Within r²SCAN with HSE06 band edges, a Ga monovacancy (VGa) in Ga<sub>2</sub>SiSe (I-42d) is found to have an unpaired-spin count for q = +1 of 0.00, an unpaired-spin count for q = -1 of 0.00, an unpaired-spin count for q = -2 of 1 and an unpaired-spin count for q = -3 of 0.00.
Within r²SCAN with HSE06 band edges, F on Se's site in Zn2SeS (P-4m2) is found to have a (+/-) level relative to the valence band maximum of 2.00 eV and a (+/-) level's depth below the conduction band minimum of 0.75 eV.
Ti<sub>2</sub>Rh(101) (I4/mmm) (outermost layer Ti, subsurface Rh) was studied in r²SCAN, where its shift of the outer Ti atoms toward the vacuum, relative to the slab midplane equals -0.08 angstrom.
Within r²SCAN, α-aluminum fluoride(10-10) (R-3c) (outermost layer F, subsurface AlF, from the bulk band edges) is found to have a VBM depth below vacuum of 11.93 eV.
Mg<sub>i</sub> migration in bixbyite indium oxide (+2 charge state) was studied in RPA+ on HSE06's orbitals (remark: this method missed its lab check), where its 3D migration barrier equals 1.11 eV.
Cu<sub>2</sub>Al<sub>2</sub>TeSe<sub>3</sub>(110) (C2) (outermost layer Te, subsurface Al, from the bulk band edges) was studied in r²SCAN, where its VBM depth below vacuum equals 5.22 eV.
Nd<sub>2</sub>TeS<sub>2</sub>(0001) (P-3m1) (outermost layer S, subsurface Nd) was studied in r²SCAN+rVV10 (remark: 4f levels left out), where its direction-averaged surface stress (tensile positive) equals 2.9 N/m.
MoFe<sub>2</sub>B<sub>4</sub>(001) (Immm) (outermost layer Fe, subsurface B) was studied in r²SCAN, where its μ<sub>loc</sub> (topmost Fe atoms) equals 2.28 Bohr magnetons.
Within HSE, a Gd-on-Ba substitution (GdBa) in BaZr<sub>2</sub>F<sub>10</sub> (C2/c) (remark: further charges may be stable; 4f levels left out) is found to have a (+/0) level relative to the valence band maximum of 7.53 eV and a (+/0) level's depth below the conduction band minimum of 0.77 eV.
Cl on O's site in Zn2SnO4 (P4122) (site 8d at 0.01 0.26 0.76) was studied in HSE, where its (+/0) level relative to the valence band maximum equals 3.29 eV and its (+/0) level's depth below the conduction band minimum equals 0.03 eV.
Ag<sub>2</sub>V<sub>3</sub>TeS<sub>6</sub> (Pm) was studied in r²SCAN, where its shortest V–S distance equals 2.33 angstrom, its shortest Ag–S distance equals 2.55 angstrom and its shortest Te–S distance equals 2.64 angstrom.
A Sn-on-Sb substitution (SnSb) in YSbSe<sub>3</sub> (P2<sub>1</sub>/m) was studied in r²SCAN+rVV10 with HSE06 band edges, where its ZPL of the conduction-band-to-defect transition (initial charge state 0) equals 1.01 eV, its relaxation energy E<sub>rel</sub> (electron capture, initial charge 0) equals 0.28 eV, its average phonon energy ⟨ħω⟩ for electron trapping at a defect of charge 0 equals 20 meV, its lower-bound estimate of the Huang–Rhys parameter S for electron trapping in charge state 0 equals 14.1, its classical electron capture barrier for charge state 0 equals 0.46 eV and its emission peak energy for radiative electron capture in charge state 0 equals 0.73 eV.
Within r²SCAN+U, the (100) surface of CaNiP2O7 (P-1) (ending in O over O, from the bulk band edges) is found to have a VBM depth below vacuum of 8.37 eV.
Within HSE, ZnMnSi<sub>2</sub>O<sub>6</sub>(010) (C2/c) (outermost layer Zn (out of ZnO<sub>2</sub>), subsurface 2 O (out of ZnO<sub>2</sub>) and Mn, from the bulk band edges) is found to have a VBM depth below vacuum of 6.50 eV.
A randomly mixed alloy of Sb<sub>2</sub>S<sub>1.125</sub>Se<sub>1.875</sub> (Pnma) was studied in r²SCAN+rVV10, where its ΔE<sub>mix</sub> equals 5.5 meV atom⁻¹, its enthalpic interaction parameter equals 0.039 eV per shared site, its theoretical density equals 5.30 g cm⁻³ and its departure of the cell volume from Vegard's law (positive if larger) equals 0.6 %.
Within r²SCAN, KNaGeO<sub>3</sub>(100) (Pna2<sub>1</sub>) (outermost layer Na (out of KNaGeO), subsurface O, KGeO (out of KNaGeO), O, O and KNaGeO, from the bulk band edges) is found to have a VBM depth below vacuum of 4.71 eV.
Hf<sub>2</sub>AlN(0001) (R-3m) (outermost layer Al, subsurface Hf and, on the other side, outermost layer Hf, subsurface N) was studied in r²SCAN, where its average surface energy of the two slab faces equals 2.02 J/m2 and its azimuthally averaged mean surface stress (tensile > 0) equals 1.8 N/m.
BaHf<sub>4</sub>S<sub>8</sub>(01-12) (R-3m) (outermost layer 2 S, subsurface BaHf<sub>2</sub> and, on the other side, outermost layer 2 S, subsurface 2 Hf) was studied in r²SCAN+rVV10, where its average surface energy of the two slab faces equals 0.65 J/m2 and its azimuthally averaged mean surface stress (tensile > 0) equals 0.5 N/m.
Co<sub>2</sub>Pt<sub>3</sub>(105) (I4/mmm) (outermost layer Co<sub>2</sub>Pt<sub>3</sub>, subsurface Co<sub>2</sub>Pt<sub>3</sub>) was studied in r²SCAN, where its E<sub>vac</sub> − E<sub>F</sub> equals 5.15 eV.
A randomly mixed alloy of Ta<sub>2</sub>V<sub>0.75</sub>Cr<sub>0.25</sub>O<sub>6</sub> (P4<sub>2</sub>/mnm) was studied in r²SCAN+U, where its mean separation between nearest-neighbor vanadium and oxygen atoms equals 2.12 angstrom and its mean separation between nearest-neighbor chromium and oxygen atoms equals 2.13 angstrom.
Within r²SCAN, Sc<sub>3</sub>Zn<sub>5</sub>(101) (I4/mmm) (outermost layer half a layer of Sc, subsurface Zn and Sc) is found to have a direction-averaged surface stress (tensile positive) of 2.1 N/m.
BaCaVO(PO<sub>4</sub>)<sub>2</sub>(100) (P2<sub>1</sub>/c) (outermost layer half a layer of O, subsurface half a layer of O and O) was studied in r²SCAN+U, where its μ<sub>loc</sub> (topmost V atoms) equals 0.73 Bohr magnetons.
Within r²SCAN, the (001) surface of BaSi(PO4)2 (C2/m) (ending in half a plane of Ba over O, from the bulk band edges) is found to have an E<sub>vac</sub> − E<sub>CBM</sub> of -2.32 eV.
Within r²SCAN, the (20-1) surface of Li2Ti6O13 (C2/m) (ending in Li (out of LiO) over O, O (out of LiO) and Ti) is found to have a surface formation energy of 0.69 J/m2.
Within r²SCAN+rVV10 with HSE06 band edges, a F-on-O substitution (FO) in Rb<sub>5</sub>LiO<sub>2</sub>Te (P4/mmm) is found to have a (+/0) level's depth below the conduction band minimum of 0.10 eV.
Within r²SCAN with HSE06 band edges, the Ag self-interstitial (Ag<sub>i</sub>) in Ag<sub>4</sub>P<sub>2</sub>S<sub>7</sub> (C2/c) (in the growth that favours it most) is found to have a formation energy with the Fermi level at midgap of 1.30 eV.
Hf<sub>6</sub>InN(11-20) (R-3) (outermost layer Hf, subsurface Hf and Hf) was studied in r²SCAN, where its E<sub>vac</sub> − E<sub>F</sub> equals 3.68 eV.
Within r²SCAN, a neutral O monovacancy (VO) in BiGaTeO<sub>6</sub> (P312) (O-rich) is found to have a formation energy before relaxation of 3.95 eV and a net moment change of 0.0 Bohr magnetons.
Ta<sub>2</sub>GaC MAX phase(10-10) (outermost layer half a layer of C, subsurface Ta<sub>2</sub>Ga) was studied in r²SCAN, where its surface formation energy equals 2.63 J/m2.
Within r²SCAN+rVV10, tetradymite Bi<sub>2</sub>Te<sub>2</sub>S(0001) (outermost layer Te, subsurface Bi, from the bulk band edges) is found to have a VBM depth below vacuum of 5.23 eV.
Within r²SCAN+rVV10, a self-localized hole in Ge<sub>4</sub>Se<sub>9</sub> (Pca2<sub>1</sub>) is found to have a stabilisation energy of the self-trapped state of 0.16 eV, an energy level above the valence band maximum of 0.69 eV, a lattice distortion energy of 0.53 eV and a hopping energy barrier E<sub>hop</sub> of 0.16 eV.
Within r²SCAN+rVV10, Ca<sub>2</sub>YGaTe<sub>5</sub>(010) (Cmc2<sub>1</sub>) (outermost layer Te, subsurface Te) is found to have an E − E<sub>VBM</sub> of occupied surface states of 0.71 eV and a direction-averaged surface stress (tensile positive) of -0.3 N/m.